DFT results

Q: What does r2SCAN give for Li6LaPd2 [P4/mmm]?
A: The resistivity–mean free path product along the worst axis is 20.8 ×10⁻¹⁶ Ω m².